Simulation summary

We ran HISS+SOC on AuSnInSe3 (Cmcm) and found that its calculated energy band gap is 1.13 eV.
We ran r2SCAN meta-GGA on the (10-10) surface of CoAg2Cu3 (P-3m1) (9.2 Å film) and found that its surface energy per unit area is 1.16 J m⁻².
We ran DFT (PBEsol) on Sc₄GeTe₄ (C2/m) and found that its density of electronic states g(E) within roughly 0.4 eV on either side of the Fermi level is 0.195 states/eV per atom.
We ran r2SCAN meta-GGA on a (1 0 0) slab of PbSnSe₂ (P4/nmm) (t_film = 4.4 Å) and found that its IP is 4.87 eV.
When Ta₄CoAl (P4/mcc) is calculated with EAM (force field), the bulk modulus K is 152 GPa.
When a nitrogen dopant on an oxygen site in Na₂CdTiO₄ (I4̄) (1 in every 16 substituted) is calculated with PBEsol+U, the calculated energy separation between the highest filled and lowest empty states is 0.497 eV.
We ran r2SCAN meta-GGA on a tin dopant on a phosphorus site (site 1 of 5) in Ga₅AlP₅As (P3m1) (1 in every 15 substituted) and found that its cell parameter a is 3.888 Å, its lattice parameter c is 19.36 Å, its average of the 4 shortest interatomic distances from the doping site is 2.563 Å and its lattice volume change on a per-atom basis is 2.023 %.
We ran WC on a tungsten dopant on a lanthanum site in double perovskite MgLa₂GeO₆ (1 in every 6 substituted) (remark: doubtful: it includes the strain energy of another functional's geometry) and found that its substitutional energy is 8.65 eV.
We ran PBEsol+DMFT on a neutral Ti vacancy (14-fold site) in Ti2V5W5 (P3m1) (36-atom cell) and found that its largest paramagnetic-state d-shell local moment at long times is 0.460 Bohr magnetons and its highest instantaneous on-site magnetic moment of the d electrons is 1.923 Bohr magnetons.
We ran HSE06 hybrid DFT on a thin film exposing the (001) face of ZrTaSi (slab thickness of about 7 Å, surface indexed in the ordered cell) and found that its WF is 3.08 eV.
When a thin film exposing the (110) face of MgSc₃Pd₂ (approx. thickness 12 Å, Li instead of the outermost Mg) is calculated with DFT (PBEsol), the WF is 3.51 eV.
We ran rev-vdW-DF2 on the (110) surface of SrCaMgP2 (Cmc21) (8.2 Å film) and found that its electron affinity χ is 2.41 eV.
When hexagonal tungsten mononitride (P6̄m2) is calculated with r2SCAN+rVV10, the density of electronic states g(E) within roughly 0.4 eV on either side of the Fermi level is 0.499 states/eV per atom.
When a neutral zinc vacancy (site 4 of 5) in Y₂AuZn₇ (P4̄m2) (30-atom cell, chemical potentials of the pure elements) is calculated with HSE06 hybrid DFT (remark: doubtful: it includes the strain energy of another functional's geometry), the formation energy is 0.89 eV.
When a two-dimensional crystal of VSiTe (P4/nmm) (thickness 1 layer) is calculated with r2SCAN+D3(BJ), the average nearest-neighbor distance is 2.570 Å, the height difference Δz between the highest and lowest atoms is 6.369 Å and the cell parameter a is 3.428 Å.
When the (010) surface of UCdO4 (Cmmm) (14.1 Å film) is calculated with r2SCAN meta-GGA, the IP is 7.07 eV.
We ran r2SCAN meta-GGA on a gallium dopant on a zinc site in Mg₄Zn₃O₇ (R3) (1 in every 6 substituted) and found that its cell parameter a is 7.969 Å, its lattice parameter c is 7.374 Å, its average of the 6 shortest interatomic distances from the doping site is 2.079 Å and its lattice volume change on a per-atom basis is 1.901 %.
When TiRh5 (Cmmm) is calculated with DFT-LDA, the density of electronic states g(E) within roughly 0.2 eV on either side of the Fermi level is 1.104 states/eV per atom.
We ran HSE06 hybrid DFT on ordered BaSi₁.₂₅Ge₀.₇₅ (R3) and found that its formation energy per atom is -0.43 eV per atom.
When Hf7C3 (R-3m) is calculated with r2SCAN meta-GGA, the cell parameter a is 3.253 Å and the lattice parameter c is 55.02 Å.
We ran HSE06 hybrid DFT on a (1 1 1) slab of Co₈N (Fm3̄m) (t_film = 12.3 Å) (remark: doubtful: it includes the strain energy of another functional's geometry) and found that its surface energy per unit area is 1.72 J m⁻².
When a (1 0 0) slab of Ta₃Al₂ (P4/mbm) (t_film = 17.3 Å) is calculated with HISS+SOC, the calculated energy band gap is 0.00 eV.
We ran HSE06 hybrid DFT on a (0 0 1) slab of Sr₃SiO (Pnma) (t_film = 14.1 Å) and found that its IP is 1.88 eV.
We ran HSE06 hybrid DFT on a silicon dopant on a gallium site (site 1 of 2) in Ga₄Al₂P₃As₃ (P4̄m2) (1 in every 16 substituted) and found that its calculated widest band gap in the vicinity of the Fermi level is 1.645 eV and its calculated energy separation between the highest filled and lowest empty states is 0.000 eV.
We ran HSE06 hybrid DFT on ErAuCu4 (F-43m) (remark: doubtful: the cells may be in different spin or electronic states, so their differences needn't come from the stated change) and found that its density of electronic states g(E) within roughly 0.4 eV on either side of the Fermi level is 0.980 states/eV per atom, its spin polarization around the Fermi energy is -59.11 % and its largest atomic spin magnetic moment is 2.937 Bohr magnetons.
When Ba₂AgZn₃Sb₄ (C222) is calculated with DFT (PBEsol), the cell parameter a is 7.032 Å, the lattice constant b is 7.044 Å and the lattice parameter c is 10.35 Å.
We ran rev-vdW-DF2 on a (101̄0) slab of HfCu₂Al (P6₃/mmc) (t_film = 10.8 Å) (remark: doubtful: it includes the strain energy of another functional's geometry) and found that its surface energy per unit area is 2.45 J m⁻².
When Ca4N2BrI (R-3m) is calculated with HSE06 hybrid DFT, the formation energy per atom is -1.36 eV per atom.
When a (1 0 1) slab of Au₂Sn (I4/mmm) (t_film = 10.2 Å) is calculated with PET-OMat-S (machine-learned potential), the surface energy per unit area is 0.56 J m⁻².
We ran r2SCAN+D3(BJ)-ATM on CuSiO3 (Pmma) (remark: not the ground state) and found that its largest atomic spin magnetic moment is 0.719 Bohr magnetons.
When Ca₂Ag₃AuSi₂S₈ (P2) is calculated with PET-OMAD-S (machine-learned potential), the formation energy per atom is -0.82 eV per atom.
We ran HSE06 hybrid DFT on a (1 1 0) slab of Ru₄FeAl₅ (P4/mmm) (t_film = 6.3 Å) and found that its calculated energy band gap is 0.00 eV.